formula  symmetry  system  method  remark  result
beta′-MgAg  -  r2SCAN structure  r2SCAN + spin-orbit coupling  -  areal ballistic conductance for transport normal to the (001) plane 0.788 ×10¹⁵ S/m²; areal ballistic conductance for transport normal to the (110) plane 0.796 ×10¹⁵ S/m²; areal ballistic conductance for transport normal to the (111) plane 0.847 ×10¹⁵ S/m²
CsCl-type YTl  Pm-3m  r2SCAN structure  LAK  -  areal ballistic conductance for transport normal to the (001) plane 0.355 ×10¹⁵ S/m²; areal ballistic conductance for transport normal to the (110) plane 0.377 ×10¹⁵ S/m²; areal ballistic conductance for transport normal to the (111) plane 0.374 ×10¹⁵ S/m²
YNi4P2  P42/mnm, tetragonal  r2SCAN structure  GGA-PBEsol  -  areal ballistic conductance for transport normal to the (001) plane 0.538 ×10¹⁵ S/m²; areal ballistic conductance for transport normal to the (100) plane 0.396 ×10¹⁵ S/m²; areal ballistic conductance for transport normal to the (110) plane 0.411 ×10¹⁵ S/m²; areal ballistic conductance for transport normal to the (101) plane 0.517 ×10¹⁵ S/m²; areal ballistic conductance for transport normal to the (111) plane 0.501 ×10¹⁵ S/m²
YNi4B  P6/mmm  -  HSE06 hybrid DFT  not checked against measurements; this method has a lower state, which isn't used  areal ballistic conductance for transport normal to the (0001) plane 0.600 ×10¹⁵ S/m²; areal ballistic conductance for transport normal to the (10-10) plane 0.292 ×10¹⁵ S/m²; areal ballistic conductance for transport normal to the (11-20) plane 0.297 ×10¹⁵ S/m²; areal ballistic conductance for transport normal to the (10-11) plane 0.438 ×10¹⁵ S/m²; average Sharvin conductance per unit area over all plane orientations 0.433 ×10¹⁵ S/m²
Pd2Si  P-62m  r2SCAN structure  LAK  -  areal ballistic conductance for transport normal to the (0001) plane 0.486 ×10¹⁵ S/m²; areal ballistic conductance for transport normal to the (10-10) plane 0.368 ×10¹⁵ S/m²; areal ballistic conductance for transport normal to the (11-20) plane 0.377 ×10¹⁵ S/m²; areal ballistic conductance for transport normal to the (10-11) plane 0.448 ×10¹⁵ S/m²
Li2AgSn2  I41/amd  r2SCAN structure  r2SCAN + spin-orbit coupling  -  areal ballistic conductance for transport normal to the (001) plane 0.252 ×10¹⁵ S/m²; areal ballistic conductance for transport normal to the (100) plane 0.353 ×10¹⁵ S/m²; areal ballistic conductance for transport normal to the (110) plane 0.339 ×10¹⁵ S/m²; areal ballistic conductance for transport normal to the (101) plane 0.353 ×10¹⁵ S/m²; areal ballistic conductance for transport normal to the (111) plane 0.339 ×10¹⁵ S/m²
platinum(II,IV) oxide  Pm-3n, cubic  r2SCAN structure  HSE06 hybrid DFT  -  areal ballistic conductance for transport normal to the (001) plane 0.361 ×10¹⁵ S/m²; areal ballistic conductance for transport normal to the (110) plane 0.413 ×10¹⁵ S/m²; areal ballistic conductance for transport normal to the (111) plane 0.454 ×10¹⁵ S/m²
LuGe2  Cmcm  r2SCAN structure, axes c < a < b  r2SCAN meta-GGA  -  areal ballistic conductance for transport normal to the (001) plane 0.717 ×10¹⁵ S/m²; areal ballistic conductance for transport normal to the (100) plane 0.611 ×10¹⁵ S/m²; areal ballistic conductance for transport normal to the (010) plane 0.389 ×10¹⁵ S/m²; areal ballistic conductance for transport normal to the (110) plane 0.604 ×10¹⁵ S/m²; areal ballistic conductance for transport normal to the (101) plane 0.640 ×10¹⁵ S/m²; areal ballistic conductance for transport normal to the (011) plane 0.706 ×10¹⁵ S/m²
ScPd  Pm-3m, cubic  -  r2SCAN meta-GGA  not checked against measurements  areal ballistic conductance for transport normal to the (001) plane 0.844 ×10¹⁵ S/m²; areal ballistic conductance for transport normal to the (110) plane 0.960 ×10¹⁵ S/m²; areal ballistic conductance for transport normal to the (111) plane 1.02 ×10¹⁵ S/m²; average Sharvin conductance per unit area over all plane orientations 0.955 ×10¹⁵ S/m²
Sr2Nb5O9  P4/mmm  r2SCAN structure  r2SCAN meta-GGA  -  areal ballistic conductance for transport normal to the (001) plane 0.0797 ×10¹⁵ S/m²; areal ballistic conductance for transport normal to the (100) plane 0.318 ×10¹⁵ S/m²; areal ballistic conductance for transport normal to the (110) plane 0.294 ×10¹⁵ S/m²; areal ballistic conductance for transport normal to the (101) plane 0.301 ×10¹⁵ S/m²; areal ballistic conductance for transport normal to the (111) plane 0.288 ×10¹⁵ S/m²
B1 yttrium arsenide  -  r2SCAN structure  LAK  -  areal ballistic conductance for transport normal to the (001) plane 0.0540 ×10¹⁵ S/m²; areal ballistic conductance for transport normal to the (110) plane 0.0552 ×10¹⁵ S/m²; areal ballistic conductance for transport normal to the (111) plane 0.0560 ×10¹⁵ S/m²
MoPt2Si3  Pmc21, orthorhombic  r2SCAN structure, axes a < c < b  HSE06 hybrid DFT  -  areal ballistic conductance for transport normal to the (001) plane 0.341 ×10¹⁵ S/m²; areal ballistic conductance for transport normal to the (100) plane 0.313 ×10¹⁵ S/m²; areal ballistic conductance for transport normal to the (010) plane 0.182 ×10¹⁵ S/m²; areal ballistic conductance for transport normal to the (110) plane 0.299 ×10¹⁵ S/m²; areal ballistic conductance for transport normal to the (101) plane 0.354 ×10¹⁵ S/m²; areal ballistic conductance for transport normal to the (011) plane 0.304 ×10¹⁵ S/m²
indium  I4/mmm, tetragonal  -  TASK  not checked against measurements  areal ballistic conductance for transport normal to the (001) plane 1.06 ×10¹⁵ S/m²; areal ballistic conductance for transport normal to the (100) plane 0.965 ×10¹⁵ S/m²; areal ballistic conductance for transport normal to the (110) plane 1.04 ×10¹⁵ S/m²; areal ballistic conductance for transport normal to the (101) plane 1.01 ×10¹⁵ S/m²; areal ballistic conductance for transport normal to the (111) plane 1.02 ×10¹⁵ S/m²; average Sharvin conductance per unit area over all plane orientations 1.01 ×10¹⁵ S/m²
Ta5Ge3  I4/mcm  r2SCAN structure  HSE06 hybrid DFT  -  areal ballistic conductance for transport normal to the (001) plane 0.269 ×10¹⁵ S/m²; areal ballistic conductance for transport normal to the (100) plane 0.226 ×10¹⁵ S/m²; areal ballistic conductance for transport normal to the (110) plane 0.230 ×10¹⁵ S/m²; areal ballistic conductance for transport normal to the (101) plane 0.266 ×10¹⁵ S/m²; areal ballistic conductance for transport normal to the (111) plane 0.263 ×10¹⁵ S/m²
inverse perovskite Ba3PbO  -  r2SCAN structure  r2SCAN meta-GGA  without dispersion, so weakly bound layers or chains may lie too far apart; its Fermi surface is small, so slight doping could change this greatly; it has a gap, or nearly one, in some functional, so may be no metal  areal ballistic conductance for transport normal to the (001) plane 0.00835 ×10¹⁵ S/m²; areal ballistic conductance for transport normal to the (110) plane 0.00777 ×10¹⁵ S/m²; areal ballistic conductance for transport normal to the (111) plane 0.00792 ×10¹⁵ S/m²
LaOsGe3  I4mm, tetragonal  r2SCAN structure  r2SCAN meta-GGA  -  areal ballistic conductance for transport normal to the (001) plane 0.472 ×10¹⁵ S/m²; areal ballistic conductance for transport normal to the (100) plane 0.319 ×10¹⁵ S/m²; areal ballistic conductance for transport normal to the (110) plane 0.308 ×10¹⁵ S/m²; areal ballistic conductance for transport normal to the (101) plane 0.358 ×10¹⁵ S/m²; areal ballistic conductance for transport normal to the (111) plane 0.331 ×10¹⁵ S/m²